First-principles data

| crystal | symmetry | functional | 450 nm reflectance [%] | 550 nm reflectance [%] | 633 nm reflectance [%] | 650 nm reflectance [%] |
|---|---|---|---|---|---|---|
| Ca2Mg2In2N | I4_1/amd | r²SCAN | 54 | 55 | 58 | 57 |
| Sc2PdSe | Cmcm | r²SCAN | 34 | 33 | 42 | 43 |
| CaPd2Ge | Pnma | r²SCAN | 46 | 52 | 48 | 48 |
| LaOsRhB2 | F222 | r²SCAN | 48 | 47 | 47 | 46 |
| Zr2Zn3Al3 | Pmmm | r²SCAN | 50 | 50 | 47 | 46 |
| ScMg5Pd6 | P2/m | r²SCAN | 50 | 60 | 64 | 66 |
| Sr3YTe4 | Cmmm | r²SCAN+rVV10 | 21 | 15 | 12 | 12 |
| TaCoZn | Cmcm | r²SCAN | 53 | 56 | 57 | 56 |
| MnCoAl2 | I4/mmm | r²SCAN | 52 | 52 | 56 | 56 |
| Zr2TiTe6 | C2/m | r²SCAN+rVV10 | 31 | 30 | 40 | 42 |
| YScAu4 | P4/mmm | r²SCAN | 47 | 51 | 56 | 55 |
| VMnAlC | P-3m1 | r²SCAN | 48 | 48 | 49 | 49 |
| SrAu | Pnma | r²SCAN | 37 | 49 | 64 | 64 |
| Sc3AlN | Cmmm | r²SCAN | 49 | 48 | 46 | 46 |
| Sc5Pd4Zn | P4/mmm | r²SCAN | 27 | 38 | 57 | 60 |
| GdYO2 | R-3m | r²SCAN | 39 | 42 | 47 | 47 |